DFT results

According to r²SCAN, the (11$\bar{2}$0) surface plane of ordered Ga$_{0.5}$Al$_{0.5}$P (No. 166) (slab thickness = 9.6 Å) has an electron affinity (EA) of 4.25 eV.

According to r²SCAN, the (11$\bar{2}$0) surface plane of BiHgAs (No. 160) (slab thickness = 6.0 Å) has an E$_{vac}$ − E$_{VBM}$ of 4.58 eV.

At the HSE06 level, a neutral Al-on-As antisite (site 2 of 4) in Al7P3As4 (R3m) (56-atom cell) (remark: doubtful) shows a total magnetization of the cell of 0.500 Bohr magnetons and a largest local spin magnetic moment μ$_{spin}$ of 0.092 Bohr magnetons.

According to r²SCAN, CoNiRu2Cu3 (Imm2) has a volume of 12.0 Å³ per atom.

According to r²SCAN, a neutral Ga-on-Pd antisite in YRh2PdGa4 (R-3m) (32-atom cell) has a density of electronic states g(E) within roughly 0.4 eV on either side of the Fermi level of 0.425 states/eV per atom.

At the r²SCAN+rVV10 level, iron at the cobalt position (Fe$_\text{Co}$) in Ga$_{3}$Co$_{2}$Sr (No. 63) (site fraction 1/8) shows a spin polarization P close to the Fermi level of -24.23 % and a largest local spin magnetic moment μ$_{spin}$ of 2.624 Bohr magnetons.

According to r²SCAN, the (11-20) surface of YHfN2 (R-3m) (6.5 Å film) has a mean nearest-neighbour (NN) spacing of 2.130 Å, a separation of the film's two opposite outermost atomic planes of 5.317 Å and a smallest interatomic separation of 2.049 Å.

At the r²SCAN+rVV10 level, the (100) surface plane of NiTiSi$_{2}$ (No. 129) (slab thickness = 10.7 Å) shows an E$_{vac}$ − E$_{F}$ of 4.58 eV.

According to GGA-PBEsol, Cu$_{2}$Pd$_{3}$Sb (No. 10) has a volume of 14.5 Å³ per atom.

At the HSE06 level, In$_{2}$Ti$_{5}$ (No. 12) shows a density of electronic states g(E) within roughly 0.4 eV on either side of the Fermi level of 0.650 states/eV per atom.

At the GGA-PBEsol level, As substituting for Ge in Sc5Ge2Te2 (Cmce) (1 in 8) shows a substitutional energy of -0.64 eV.

According to rVV10, ZrTiS2Se2 (P2/m) has a volume of 22.8 Å³ per atom.